Formula & Space group & Case & Theory & Remark & Result \\
\hline
surface step MoOCl$_4$* + Al* → MoOCl$_3$* + AlCl* on the (321) face of molybdenum & - & - & harmonic transition-state theory on optB88-vdW//rev-vdW-DF2 & the same calculation in rev-vdW-DF2 missed its lab check on barriers; the path may rise further; only an estimate, as no saddle converged; further bonds break past the saddle & common logarithm of the rate constant of the forward reaction in s⁻¹ per site, at 200 °C and unit coverages 10.1; common logarithm of the rate constant of the forward reaction in s⁻¹ per site, at 300 °C and unit coverages 10.5; common logarithm of the rate constant of the forward reaction in s⁻¹ per site, at 400 °C and unit coverages 10.8; log10 of the backward rate constant in site⁻¹ s⁻¹ at 300 °C and unit coverages 0.2 \\
rutile polymorph of TiO$_2$ & - & (110) film at +2% biaxial strain, space group Ima2, the ideal rutile cell's axes a ≤ b & PBEsol on r2SCAN+rVV10 geometries & not checked against measurements & ⟨Z*$_{aa}$⟩ of Ti 5.97 e; average Born dynamical charge of Ti along b 5.97 e; mean Z*$_{cc}$(Ti) 7.41 e; ⟨Z*$_{aa}$⟩ of O -2.98 e; average Born dynamical charge of O along b -2.98 e; mean Z*$_{cc}$(O) -3.71 e \\
ZrO$_2$($\bar{1}$11) (monoclinic, clean surface) & - & N atom (bonded to H and 2 Si, and to Zr of the surface; donating an H bond to O) of intact adsorbed SiMe3(NHSiMe3), at a coverage of 0.75/nm² & HSE06 ΔSCF on r2SCAN+rVV10 geometries & its lab check passed, but had no case like this; at best metastable, as a reacted form is lower & binding energy E$_b$ of the nitrogen 1s level with respect to the vacuum level of the surface without adsorbates (calibrated to one measured line) 403.33 eV \\
2H-MoS2 & P63/mmc & Cl on S's site next to interstitial H, 2H polytype, at the measured lattice, charge 0, Cs symmetry, local vibrational mode: the 5th highest of 5, mostly of atoms other than the defect's H, in a phonon gap & r2SCAN & its lab check passed, but had no case like this & harmonic vibrational wavenumber 249 1/cm \\
pre-reactive complex in the gas-phase reaction of MoCl$_5$ with HOSiH$_2$OSiH$_2$OH to give Mo(OSiH$_2$OSiH$_2$OH)Cl$_4$ and HCl & - & doublet; path: proton relay through the neighboring OH; second reactant: a molecular model of a pair of neighbouring silanols; surface modeled: silica & ωB97X-D3(BJ) & - & r_Mo–Cl (bond cleaved in the reaction) 2.29 angstrom; Mo-Cl MBO (bond broken on reaction) 1.07; H-O distance (shorter bond that the reaction breaks) 0.96 Å; H-O Mayer bond order (shorter bond that the reaction breaks) 0.94; H-O distance (longer bond that the reaction breaks) 0.98 Å; H-O Mayer bond order (longer bond that the reaction breaks) 0.86 \\
transition state in the aqueous cleavage of the Ti-N bond of Ti(NH2)3-NHTi(NH2)3 (a cluster model of a nitrogen-rich nitride of Ti) by OH⁻ & - & 3 further explicit waters, etchant at 1 mol/L, hydrolysis; at this point: Ti-N breaks & B3LYP-D4/C-PCM & - & Ti–N distance to the leaving group 2.924 angstrom; imaginary frequency magnitude 57 1/cm \\
amorphous Ga-Zn oxide (Ga:Zn = 1:1) & - & O atom (neighbours Ga at 1.85 Å (which has 3 O), Zn at 1.88 Å (3 O), Zn at 1.92 Å (4 O); 3.3 Å from the defect) at an O vacancy (charge +1; the missing O was bonded to 3 Ga; nearest metals Ga at 1.9 Å, Ga at 2.3 Å, Zn at 2.8 Å, Ga at 3.0 Å and Zn at 3.4 Å) & r2SCAN & not checked against measurements; a learned potential made the glass; this form is never the stable one in HSE06 & ¹⁷O Fermi contact term -61.1 MHz; smallest-magnitude principal component of the oxygen-17 hyperfine interaction -50.5 MHz; ¹⁷O hyperfine coupling A$_{yy}$ (intermediate-magnitude principal value) -50.7 MHz; ¹⁷O hyperfine tensor eigenvalue of greatest magnitude -82.2 MHz \\
β-Ga$_2$O$_3$ & C2/m & Ge-on-Ga substitution (GeGa), Ga tetrahedral site, q = +1, defect density 1e20 cm⁻³, without phonon–carrier scattering, orientation-averaged & PBEsol (partly with r2SCAN force constants) + T-matrix and Boltzmann transport & the same calculation in r2SCAN missed its lab check on dopants that give free carriers; the defect's scattering is probably a little low & lattice contribution to thermal conductivity at 300 K including boundary scattering with L$_b$ = 20 nm 5.66 W/mK; lattice contribution to thermal conductivity at 300 K including boundary scattering with L$_b$ = 100 nm 9.21 W/mK; lattice contribution to thermal conductivity at 300 K including boundary scattering with L$_b$ = 1000 nm 13.8 W/mK \\
ZnInGaO$_4$ & R3m & B-on-Ga substitution (BGa), ordered structure, charge state +2, off-center B & PBEsol & - & d(B–O) for the 5th closest O atom among the neighbours of B and of its initial site 2.37 angstrom; B–O stretching force constant for the 5th nearest O among the neighbors of B and of its initial site 2.2 eV/Å² \\
N_O defect in a-In-Ga-Zn-O with a cation ratio of In:Ga:Zn = 3:1:1 & - & on a fourfold-coordinated O site with In neighbors at 2.10, 2.18, 2.23 and 2.40 Å in the defect-free host & HSE06 & a learned potential made the glass; not checked against measurements, and a related check on crystals missed; a single hole may be bound too weakly; one site in one model & (+1/0) CTL below the CBM 1.18 eV; (0/-1) CTL below the CBM 1.02 eV; (+1/0) CTL above the VBM 1.11 eV; (0/-1) CTL above the VBM 1.27 eV \\
pristine Rh(111) & - & C atom (in CH3; bonded to 3 H, and to 3 Rh of the surface) of reacted GaMe3 (split into CH3Ga (on Rh) and 2 × CH3 (on Rh)), at a coverage of 1.01/nm² & PBEsol ΔSCF on r2SCAN+rVV10 geometries & its lab check passed, but had no case like this; other products may be lower & C 1s binding energy (referenced to the Fermi level, calibrated to one measured line) 284.20 eV \\
hexagonal BN & - & H–H defect pair (H$_\text{i}$–H$_\text{i}$), at the measured lattice, charge 0, nearly C2h symmetry, atom: the other of the defect's two H, with 1 H as neighbours & r2SCAN & - & highest local vibrational mode (LVM) frequency with only this atom allowed to move 3169 1/cm; single-atom vibrational frequency along the axis of intermediate stiffness with all other atoms frozen 854 1/cm; Einstein wavenumber along the softest principal axis (all other atoms fixed) 361 1/cm \\
Al$_2$O$_3$ & R$\bar{3}$c & corundum lattice, compressive loading in the [2$\bar{1}$$\bar{1}$0] direction, remaining stresses relaxed to zero & r2SCAN & - & lowest vibrational frequency of a small supercell strained 12% in compression (rigid translations removed, imaginary shown as negative) 5.39 THz \\
bare Pt(111) & - & reaction MoCl5 → MoCl4* + Cl* at a full inhibitor layer of (dimethylamino)trimethylsilane (bound by SiMe3(NMe2) → SiC5H14N* + ½ H2; 1.8 per nm²), 1.67 nm² cell, gas at 10 Pa & transition-state theory on r2SCAN+rVV10 & not checked against measurements; an unconfirmed saddle; the inhibitors move aside, over an unknown barrier; the product can fall back, so it assumes a further step that takes 1 s; with estimated vibrations & lg(r$_{net}$ / s⁻¹) per site, competing pathways excluded, T = 250 °C 0.3; lg(r$_{net}$ / s⁻¹) per site, competing pathways excluded, T = 400 °C 0.4; lg(r$_{net}$ / s⁻¹) per site, competing pathways excluded, T = 550 °C -1.1 \\
amorphous phase of In-Ga-Zn-O with 4:2:3 cation stoichiometry & - & In atom (with a share of the trapped electrons; neighbours O at 2.13, 2.15, 2.16 and 2.37 Å; nearest metal Zn at 2.78 Å; 2.76 Å from the defect) at an O vacancy holding one H (charge -1; as H on metal; the missing O was bonded to 2 In and 2 Zn; nearest metals In at 2.1 Å, Zn at 2.2 Å, Zn at 2.3 Å, In at 2.4 Å and In at 2.8 Å) & r2SCAN & not checked against measurements; a learned potential made the glass; it may ionize in a larger cell; metals trap two of the electrons, and in HSE06 such forms are almost never as stable as charge +1; without the cell's charged background, about 0.2 eV higher per unit of positive charge; with the core hole its sign may differ & In 1s binding energy shift without final-state effects, relative to the In average in the defect-free film -0.27 eV; change in the atom's initial-state In 1s binding energy on introducing the defect 0.01 eV \\
hexagonal GaN & - & vacancy–Si defect pair (VGa–SiGa), charge +1, spin 3/2, about C1 symmetry, nucleus: N with 3 Ga at 1.92 to 1.94 Å, 3.6 Å from the atom with the most spin, mean of 2 alike & HSE06 & a state with opposed spins is lower; the ground state is unsure & ¹⁴N isotropic hyperfine coupling constant 11.7 MHz; axial part b of the ¹⁴N hyperfine interaction (A∥ = a$_{iso}$ + 2b) 13.0 MHz; ¹⁴N nuclear quadrupole coupling constant 4.32 MHz; asymmetry parameter η 0.02; Voronoi spin population of the atom 0.864 electrons; s-orbital spin population in the atom's PAW sphere 0.023 electrons \\